Computed values

- Y-doped tetragonal (P42/nmc) Hf0.5Zr0.5O2 with Y on 6.25% of cation sites and compensating vacancies on 1.56% of O sites, εxx = εyy = +2% referred to the polar phase's (001) plane, this phase's own lowest-energy orientation, one SQS realization, Hf15Zr15Y2O63: r²SCAN+rVV10 (remark: the tetragonal cell is distorted, and is tetragonal only on average) effective coordination number of Y 6.7, mean bond length of Y 2.272 Å, effective coordination number of Hf 6.3, mean bond length of Hf 2.115 Å, effective coordination number of Zr 6.4, mean bond length of Zr 2.129 Å
- Y-doped tetragonal (P42/nmc) ZrO2 with Y on 6.25% of cation sites and compensating vacancies on 1.56% of O sites, εxx = εyy = -2% referred to the polar phase's (111) plane, this phase's own lowest-energy orientation, one SQS realization, Zr30Y2O63: r²SCAN+rVV10 effective coordination number of Y 7.7, mean bond length of Y 2.308 Å, effective coordination number of Zr 6.7, mean bond length of Zr 2.150 Å, effective coordination number of O 3.4, mean bond length of O 2.158 Å